DFT results

We ran HSE06 on cubic TaRu₂Ge [Fm-3m, #225] and found that its D(E) averaged from about 0.2 eV below to about 0.2 eV above EF is 0.967 states/eV per atom and its average Fermi velocity is 2.663 10⁵ m/s.